Computed values

Zn2Al2S5 (P3m1) was studied in r²SCAN+rVV10, where its ρ$_{calc}$ equals 3.34 g/cm^3 and its E$_{coh}$ equals 3.95 eV/atom.

Within DFT-r2SCAN, YRu2 (P63/mmc) is found to have a ρ$_{calc}$ of 9.14 g/cm^3, an energy above the lowest-energy combination of other phases of -123 meV/atom and an E$_{coh}$ of 5.89 eV/atom.